Relaxed structures from a DFT study of an SnS-type monolayer of GeSe; at +2% strain along the armchair axis with the other axis held

They can include metastable forms, forms that only their symmetry keeps from distorting, and reference structures, such as a clean host or a free molecule. Many lattices were held, and may come from another functional.

A free-standing sheet (2 Ge and 2 Se atoms), relaxed in r2SCAN+rVV10:
4
Lattice="4.7081 0 0 0 3.7723 0 0 0 17" pbc="T T F"
Se 1.381 0 6.91
Ge 2.77 1.886 7.989
Ge 0.012 0 9.011
Se 1.401 1.886 10.09

A free-standing sheet (2 Ge and 2 Se atoms), relaxed in r2SCAN:
4
Lattice="4.8479 0 0 0 3.7529 0 0 0 17" pbc="T T F"
Se 1.426 0 6.915
Ge 2.826 1.876 7.987
Ge 0.039 0 9.013
Se 1.439 1.876 10.085

A free-standing sheet (2 Ge and 2 Se atoms), relaxed in PBEsol:
4
Lattice="4.152 0 0 0 3.9433 0 0 0 17" pbc="T T F"
Se 1.183 0 6.871
Ge 2.5 1.972 7.934
Ge 4.105 0 9.066
Se 1.27 1.972 10.129

A free-standing sheet (2 Ge and 2 Se atoms), relaxed in LDA:
4
Lattice="4.1064 0 0 0 3.9126 0 0 0 17" pbc="T T F"
Se 1.161 0 6.886
Ge 2.484 1.956 7.925
Ge 4.049 0 9.075
Se 1.266 1.956 10.114
